r2SCAN+D3(BJ) predicts that the (001) surface of ZnSe (P42/mnm) (12.0 Å film) has a surface energy of 0.57 J/m². When ZnSe (F-43m) is measured, the surface energy is 0.6 J/m² ((110) face, fracture energy, fracture experiments). GAM gives a GaInF$_{6}$(11-20) slab (R-3, rhombohedral) (10.3 Å thick film) (remark: doubtful: it includes the strain energy of another functional's geometry) a surface energy of 0.70 J/m². BEEF-vdW predicts that a MoWTa$_{2}$(110) slab (P4/mmm, tetragonal) (9.1 Å thick film) (remark: doubtful: it includes the strain energy of another functional's geometry) has a surface energy of 2.90 J/m². DFT (PBEsol) predicts that a half-Heusler MnNiSb(110) slab (F-43m, cubic) (10.3 Å thick film) has a surface energy of 1.44 J/m². vdW-DF2 predicts that a T-NbYO$_{4}$(101) slab (14.0 Å thick film) (remark: doubtful: it includes the strain energy of another functional's geometry) has a surface energy of 1.15 J/m². DFT (PBEsol) gives a FeLaSi$_{2}$(100) slab (Cmcm, orthorhombic) (10.3 Å thick film) a surface energy of 1.74 J/m². DFT (r2SCAN) gives a KAs$_{2}$(110) slab (C2/m, monoclinic) (13.7 Å thick film) a surface energy of 0.47 J/m². DFT (PBEsol) predicts that a Na$_{2}$FrSbS$_{4}$(100) slab (I-42m, tetragonal) (7.3 Å thick film) has a surface energy of 0.23 J/m². r2SCAN+SOC gives a RuLaSi$_{2}$(010) slab (P2$_{1}$/m, monoclinic) (6.1 Å thick film) (remark: doubtful: it includes the strain energy of another functional's geometry) a surface energy of 1.50 J/m². r2SCAN+rVV10 predicts that the (001) surface of Tl2TeCl2Br4 (C2/m) (12.1 Å film) has a surface energy of 0.16 J/m². DFT (r2SCAN) predicts that an AlAgY(10-10) slab (P-62m, hexagonal) (6.2 Å thick film) has a surface energy of 1.38 J/m². r2SCAN+rVV10 gives the (111) surface of VCr (Fd-3m) (10.0 Å film) a surface energy of 3.85 J/m². hybrid DFT (HSE06) gives a Ca$_{2}$AsH(100) slab (P4/nmm, tetragonal) (6.5 Å thick film) a surface energy of 0.67 J/m². SevenNet-l3i5 (machine-learned potential) gives the (110) surface of CaLaS2 (P4/mmm) (8.6 Å film) a surface energy of 0.43 J/m². WC predicts that an AlAu$_{3}$Pd$_{4}$(100) slab (I4/mmm, tetragonal) (10.2 Å thick film) (remark: doubtful: it includes the strain energy of another functional's geometry) has a surface energy of 1.68 J/m². DFT (PBEsol) predicts that a Hf$_{4}$Se(100) slab (I-42d, tetragonal) (8.2 Å thick film) has a surface energy of 1.63 J/m².